Calculated properties

1. PF2O adsorbed on the Rh(100) surface: rev-vdW-DF2 shortest bond from adsorbate O to surface Rh 2.19 Å, shortest bond from adsorbate P to surface Rh 2.21 Å, O-P bond length within the adsorbate 1.58 Å, P-F bond length within the adsorbate 1.59 Å